Calculated properties

CoSi₂(111) without adsorbates, its outer trilayer consisting of one Co plane between two Si planes, surface Si atom (bonded to 3 Co and 2 Si, and to Cl of the adsorbate; level with the adsorbate-free surface's top heavy atom; one of 2 alike) beside intact adsorbed InCl3, coverage 0.91 per nm² | PBEsol ΔSCF on r²SCAN+rVV10 geometries (remark: its lab check passed, but had no case like this; at best metastable, as a reacted form is lower) | Si 2p3/2 binding energy (referenced to the Fermi level, calibrated to one measured line): 99.84 eV | Si 2p3/2 core-level shift with respect to the substrate line: 0.26 eV
amorphous Si₃N₄ with surface densities of 4.3 NH₂ and 4.3 NH per nm², reaction NH2* + AcOH → OAc* + NH3 (AcOH = acetic acid), 1.16 nm² cell | ωB97M-V//r²SCAN+rVV10 (remark: r2SCAN+rVV10 missed its lab check on barriers; an unconfirmed saddle; its edge-sharing tetrahedra may be unusually reactive; one patch of a glass that a learned potential made; the slab has a lower form) | activation barrier from the adsorbed state: 0.78 eV | ΔE‡ relative to the separated reactants: -0.16 eV
the aqueous half-reaction [CuO(H2O)4]⁺ + H2O + H⁺ + e⁻ ⇌ [Cu(OH)(H2O)5]⁺ | PBE0-D3(BJ)/SMD//B3LYP-D4 with 12 explicit outer waters (remark: the method's mean absolute error on like measurements is 0.19 V) | standard redox potential (vs. SHE): 2.40 V
Pca2₁ HfO₂ with 6.25% Ni on cation sites, compensated by vacancies on 3.12% of O sites, stress-free, one quasi-random Hf30Ni2O62 cell, uniform polarization reversal with oxygen crossing the cation planes, through Pbcm | r²SCAN+rVV10 (remark: this method missed its lab check; real films switch at far lower fields) | intrinsic coercive field for forward switching, from the steepest slope of the energy path: 28.7 MV/cm | E_c (intrinsic, max. path slope, backward): 16.4 MV/cm
clean Cu(100) surface after uptake of 11.8 I atoms/nm², 1.01 nm² cell | r²SCAN+rVV10 (remark: a rebuilt layer, which a real surface needn't reach; from a provisional projection) | avg. ICOHP (Cu–Cu back bonds, intact), before modification, surface Cu binding 2 added I: -0.89 eV | post-modification mean ICOHP of surviving Cu-Cu back bonds at surface Cu bonded to 2 added I: -0.82 eV
Rh(CH2CHCH2)(CO)2 adsorbed on Si-terminated MnP-type RhSi(011) (axes b < a < c) | rev-vdW-DF2 | d(C–O) in the adsorbate: 1.18 Å
gas-phase dissociative electron attachment e⁻ + Ru(allyl)Br(CO) → Ru(allyl)(CO)⁻ + Br | B2GP-PLYP-D3(BJ)//ωB97X-D3(BJ) (remark: not checked against measurements; a ground state's spin is unsure) | 0 K thermochemical threshold energy: 2.22 eV
zircon (ZrSiO₄), O vacancy (VO), in its lowest form at each charge | DD-r²SCAN (remark: not checked against measurements) | defect relaxation volume for q = 0: -3.1 Å^3 | dE_f/dε for biaxial strain in the (001) plane, tension positive, q = 0: 41 meV/% | lowest slope of formation energy vs. tensile strain among defect orientations, uniaxial stress along [100], charge 0: 13 meV/% | dE_f/dε for uniaxial stress ∥ [100] (ε > 0 in tension, q = 0, max. over orientations): 26 meV/%
bare tetragonal W2N(001), of the β-Mo2N type, reaction SiMe3(NMe2) → C5H14NSi* + H* (by C-H scission, on the surface's metal atoms; SiMe3(NMe2) = (dimethylamino)trimethylsilane), 1.46 nm² cell, gas at 10 Pa | transition-state theory on optB88-vdW//r²SCAN+rVV10 (remark: r2SCAN+rVV10 missed its lab check on sticking probabilities; a structure isn't fully relaxed; its electronic state is in doubt; the slab has a lower form) | Arrhenius activation energy referenced to the adsorbed state at 250 °C: 0.48 eV | log k (base 10, k in s⁻¹) for the surface reaction from the adsorbed state at 250 °C: 7.6 | lg(k_rev/s⁻¹), T = 250 °C: -1.3 | log10 of the reactive sticking coefficient at 250 °C: 0.0
gas-phase reaction CoCp(CO) + Si(OH)(NH2)3 → CoH(OSi(NH2)3)Cp(CO), second reactant: a molecular model of a silanol on nitride; surface modeled: silicon nitride | PBE0-D3(BJ)//ωB97X-D3(BJ) (remark: not checked against measurements) | H(TS) − H(separated reactants) at 298 K on the triplet (S = 1) surface: 116.6 kJ mol⁻¹
amorphous indium-gallium oxide (1:5 In:Ga), Ga atom (neighbours O at 1.78, 1.81 and 1.87 Å; nearest metal Ga at 2.80 Å; 1.93 Å from the defect) at an O vacancy (charge +1; the missing O was bonded to 3 Ga; nearest metals Ga at 1.7 Å, Ga at 1.9 Å, Ga at 2.3 Å, In at 3.5 Å and Ga at 3.7 Å) | LAK on r²SCAN geometries (remark: a learned potential made the glass; this form is never the stable one in HSE06) | s-like net spin within the atom's PAW radius: 0.030 electrons | p contribution to the atom's net spin in its projector augmented-wave (PAW) sphere: 0.061 electrons | spin-up minus spin-down d occupation in the atom's PAW sphere: 0.018 electrons
NiSi [Pnma, orthorhombic], substitutional Cu on the Ni site (CuNi), rich limits set by the pure elements or spontaneous vacancies, ignoring other compounds | RPBE on r²SCAN geometries (remark: not checked against measurements) | defect formation energy of dissolved Cu, Ni-rich chemical potentials, bulk Cu reference: 1.31 eV | defect formation energy of dissolved Cu, Si-rich chemical potentials, bulk Cu reference: 0.38 eV
a-TiO₂ with an OH site density of 4.1 sites/nm², reaction Ru(EtCp)2 → Ru(EtCp)* + EtCp* (Ru(EtCp)2 = bis(ethylcyclopentadienyl)ruthenium), 1.46 nm² cell, gas at 10 Pa | transition-state theory on HSE06-D3(BJ)//r²SCAN+rVV10 (remark: r2SCAN+rVV10 missed its lab check on sticking probabilities; a higher saddle may lie on the way; one patch of a glass that a learned potential made; the saddle covers only part of the step; the saddle may be that of another motion; with estimated vibrations) | log k (base 10, k in s⁻¹) for the surface reaction from the adsorbed state at 250 °C: -20.6
elementary step HCO* + * → CH* + O* on Pt(111) | harmonic transition-state theory on r²SCAN+rVV10//rev-vdW-DF2 (remark: the same calculation in rev-vdW-DF2 missed its lab check on barriers) | base-10 logarithm of the forward reaction rate constant in s⁻¹ at 200 °C: -8.4 | base-10 logarithm of the forward reaction rate constant in s⁻¹ at 300 °C: -4.9 | base-10 logarithm of the forward reaction rate constant in s⁻¹ at 400 °C: -2.5 | log10(k_rev/s⁻¹) at 300 °C, per site at unit coverages: -3.4
Si(nPr)Cl3 adsorbed on amorphous HfO2 with 6.7 OH per nm², coverage 0.84 per nm², intact | r²SCAN+rVV10 (remark: one small patch, and a learned potential made the glass; at best metastable, as a reacted form is lower in r2SCAN+rVV10) | distortion energy of the surface on adsorption: 0.02 eV | E(adsorbate in adsorbed geometry) − E(relaxed free adsorbate): 0.02 eV | adsorbate-surface interaction energy relative to the deformed fragments: -0.96 eV | nonlocal correlation contribution to the adsorption energy (dispersion): -0.55 eV
P_Al defect in the topmost plane of the Al-terminated (100) surface of NiAl | RPBE on rescaled rev-vdW-DF2 geometries (remark: the same calculation in rev-vdW-DF2 missed its lab check on pure metals; the clean slab may be magnetic; metastable, as the impurity lies lower away from the site) | substitution energy of P for Al (P referenced to gas-phase PH₃ minus 3/2 H₂, Al to solid Al): 0.07 eV
fourth transition state in the aqueous cleavage of the Si-N bond of Si(NH2)3-N(SiH3)2 (a cluster model of silicon nitride) by HF with HCl, 3 further explicit waters, etchant at 1 mol/L, its parts already together, associative path; at this point: Si-F forms | B3LYP-D4/C-PCM | interatomic distance r(Si-N) for the bond to the departing group: 1.742 Å | absolute value of the imaginary frequency: 118 1/cm | silicon–fluorine separation along the forming bond: 2.615 Å | bond angle between the attacking and departing groups: 174 °
adsorbed Ir(CH₃C(O)CC(CH₃)O)(CO)₂ on the (211) surface of iridium | rev-vdW-DF2 (remark: some starts fell apart, so it may be short-lived) | maximum Ir-C bond length within the adsorbate: 2.16 Å
2 ML of pseudomorphic Al on Ru(0001) | RPBE (remark: the added element's arrangement is assumed) | vacuum work function: 3.86 eV
bare W(110), tetrakis(dimethylamido)hafnium adsorbed on a full inhibitor layer of butylphosphonic acid (bound by BuPO3H2 → PC4H10O3* + ½ H2; 5.4 per nm²), less one molecule per cell,, 1.48 nm² cell | r²SCAN+rVV10 (remark: not checked against measurements; the reference layer relaxed to a lower form) | E_ads of the molecule (negative = bound): -0.73 eV
Li interstitial in a-Ti₃₇Al₂₇C₃₆, relaxed from the largest voids, mean over sites | r2SCAN (remark: this method missed its lab check; a learned potential made the glass; single hops understate the barrier to diffusion) | lowest single-hop migration barrier: 0.95 eV | dissolution energy at the saddle point of the lowest-barrier hop, relative to bulk Li: 1.12 eV
clean molybdenum (110) surface, ordered monolayer of the thiol C8H18S (R-SH → RS* + ½ H2, R = octyl), 4.09 molecules per nm², 2 per cell | rev-vdW-DF2 | number of tail bonds in the gauche conformation: 0 per cell | average number of bonds to the surface: 3.5 per molecule | mean molecule–substrate sulfur–molybdenum bond distance: 2.52 Å
fragmentation of gaseous NiCl₂(AsH₃)⁺ to NiCl(AsH₃)⁺ and a neutral Cl atom | ωB97M-V//ωB97X-D3(BJ) (remark: not checked against measurements) | dissociation energy D_0: 1.91 eV
the reaction Al(N(CH3)2)(Me-amd)* → Al(N(CH3)2)* + Me-amd* on Al/Sc-terminated Al3Sc(111), Me-amd: N,N'-dimethylacetamidinate | RPBE//rev-vdW-DF2 (remark: DFT didn't follow the whole path) | E_TS − E_IS, with the adsorbed reactant as initial state: 1.31 eV
Sn-doped ZnO (P63mc, 2.78% of Zn sites substituted, 1.2×10²¹ cm⁻³), periodic array of neutral dopants, at the undoped r2SCAN lattice, no spin-orbit coupling | LAK on r²SCAN geometries (remark: not checked against measurements) | calculated average in-gap impurity band energy relative to the VBM: 1.67 eV | calculated offset from the valence band maximum to the bottom of the in-gap dopant band: 1.01 eV | calculated high-energy edge of the impurity band in the forbidden gap, measured from the top of the valence band: 1.82 eV | in-gap impurity band filling: 100 % | Sn-projected weight of the in-gap impurity band: 23 % | contribution of the atoms neighboring Sn to the in-gap impurity band: 41 %
aqueous cleavage of the Ge-O bond of GeH2(GeH3)-OH (a cluster model of germanium) by H2O2 (keeping its O-O bond), 3 further explicit waters, etchant at 1 mol/L, associative path | ωB97M-V/SMD//B3LYP-D4 (remark: this method missed its lab check) | ΔG‡ at 25 °C (maximum rise in G from the reactants or any prior minimum): 98.6 kJ mol⁻¹ | log10 of the reaction rate per bond in 1/s from the Eyring equation at 25 °C with 1 M etchant: -4.5 | log10 of the bimolecular Eyring rate constant per bond (L mol⁻¹ s⁻¹, 25 °C, dilute limit): -4.5
o-phase Hf₀.₅Zr₀.₅O₂ with W(001) top and bottom electrodes, mean line of the regular Hf atoms 3 to 5.5 Å from the metal in the orthorhombic Hf0.5Zr0.5O2 in a stack | PBEsol on r²SCAN geometries (remark: one small model of the interface; the frozen core made Hf's shifts 21% too large in test molecules) | site-to-site standard deviation of the initial-state Hf 4f binding energy shift: 0.29 eV
amorphous gallium zinc oxide (Ga:Zn = 1:5 in atomic ratio) with interstitial oxygen, mean over sites, Fermi level at the conduction band minimum, against ½O2 | DD-PBE0 (remark: a learned potential made the glass; not checked against measurements, and a related check on crystals missed) | E_form, charge state 0: 0.78 eV | E_form, charge state -2: -2.40 eV
Pb2ZrTiO6 [R3m], Si on O's site, on the 9b site with 1 Ti + 1 Zr neighbours at a mean 2.05 Å | DD-RSH-CAM | r_min(Si–O), charge state q = +4: 1.68 Å | Si off-site displacement, q = +4: 1.99 Å | r_min(Si–O), charge state q = +2: 1.66 Å | Si off-site displacement, q = +2: 1.40 Å | r_min(Si–Ti), charge state q = -2: 2.35 Å | Si off-site displacement, q = -2: 0.25 Å
[VO₂Cl₂]− in water, tetrahedral, singlet | ωB97M-V/SMD//B3LYP-D4 with no outer waters | highest occupied MO energy: -10.588 eV | LUMO energy (may be a diffuse state): -0.401 eV | solvation free energy (continuum model): -208.0 kJ mol⁻¹ | molecular dipole moment referenced to the center of mass: 2.31 D
gaseous ZrH2⁻, doublet, anion of: zirconium dihydride | B2GP-PLYP-D3(BJ)//ωB97X-D3(BJ) (remark: spin-contaminated) | quartet–doublet electronic energy gap (E_Q − E_D): 0.19 eV
wurtzite AlN with La on 25% of the cation sites, with the dopants filling whole columns along c, stress-free, Al36La12N48 cell | r2SCAN (remark: not checked against measurements) | a-axis lattice constant: 3.315 Å | lattice constant c: 5.283 Å